Calculated properties

LaZnHfAs3 (P21/m)
functional: DFT (r2SCAN)
unit cell dimension a: 8.073 angstrom
lattice parameter b: 3.971 angstrom
c-axis lattice parameter: 8.939 angstrom

PdGa4Al (I4/mcm), In substituting for Pd, 1 in 4
functional: DFT (r2SCAN)
unit cell dimension a: 6.409 angstrom
c-axis lattice parameter: 10.28 angstrom
mean distance between the dopant and its 10 nearest neighbours: 2.841 angstrom
volume change per atom: 4.411 %

Ni<sub>3</sub>In (P6<sub>3</sub>/mmc), arsenic substitutional on indium, 1 of 6 replaced
functional: DFT (PBEsol)
unit cell dimension a: 5.218 angstrom
c-axis lattice parameter: 4.153 angstrom
mean distance between the dopant and its 12 nearest neighbours: 2.548 angstrom
volume change per atom: -2.087 %

InAl<sub>5</sub>P<sub>4</sub>Sb<sub>2</sub> (P3m1), tellurium substitutional on antimony (next to 1 Al and 3 In), 1 of 6 replaced
functional: DFT (r2SCAN)
unit cell dimension a: 4.046 angstrom
c-axis lattice parameter: 20.26 angstrom
mean distance between the dopant and its 4 nearest neighbours: 2.781 angstrom
volume change per atom: -0.349 %

CsMgTlCl<sub>6</sub> (P312), sulfur substitutional on chlorine, 1 of 18 replaced
functional: hybrid DFT (HSE06)
unit cell dimension a: 6.669 angstrom
c-axis lattice parameter: 7.886 angstrom
mean distance between the dopant and its 2 nearest neighbours: 2.585 angstrom
volume change per atom: 0.690 %

BaSrMgTaO<sub>6</sub> (F-43m), zirconium substitutional on strontium, 1 of 4 replaced
functional: DFT (r2SCAN)
unit cell dimension a: 8.105 angstrom
volume change per atom: -0.037 %

BaRh<sub>2</sub>Cd (Pmmn)
functional: DFT (r2SCAN)
unit cell dimension a: 4.618 angstrom
lattice parameter b: 7.408 angstrom
c-axis lattice parameter: 5.957 angstrom
density: 7.425 g/cm^3
average distance from each atom to its closest neighbor: 2.744 angstrom
mean Rh–neighbor distance (10 nearest neighbors): 3.021 angstrom

In<sub>2</sub>Al<sub>3</sub>PAs<sub>4</sub> (I-4m2), silicon substitutional on arsenic (site 1 of 2), 1 of 12 replaced
functional: DFT (r2SCAN)
unit cell dimension a: 4.080 angstrom
c-axis lattice parameter: 29.35 angstrom
mean distance between the dopant and its 4 nearest neighbours: 2.505 angstrom
volume change per atom: 0.053 %

LaAg<sub>2</sub>Zn<sub>10</sub> (P-1)
functional: DFT (r2SCAN)
unit cell dimension a: 5.245 angstrom
lattice parameter b: 6.904 angstrom
c-axis lattice parameter: 6.938 angstrom

LaRh2P2 (Fmmm), As substituting for P (4-fold site), 1 in 12
functional: DFT (r2SCAN)
unit cell dimension a: 5.953 angstrom
lattice parameter b: 5.957 angstrom
c-axis lattice parameter: 19.32 angstrom
mean distance between the dopant and its 4 nearest neighbours: 2.418 angstrom
volume change per atom: 0.796 %

Bi<sub>2</sub>Ge<sub>3</sub>O<sub>9</sub> (P6<sub>3</sub>/m), magnesium substitutional on bismuth, 1 of 4 replaced
functional: DFT (r2SCAN)
unit cell dimension a: 6.834 angstrom
c-axis lattice parameter: 10.11 angstrom
mean distance between the dopant and its 3 nearest neighbours: 1.990 angstrom
volume change per atom: -2.762 %

Zr<sub>3</sub>S<sub>5</sub>Se (P1), bromine substitutional on selenium, 1 of 4 replaced
functional: r2SCAN+D3(BJ)
unit cell dimension a: 3.682 angstrom
lattice parameter b: 5.946 angstrom
c-axis lattice parameter: 9.734 angstrom
mean distance between the dopant and its 3 nearest neighbours: 2.836 angstrom
volume change per atom: -0.077 %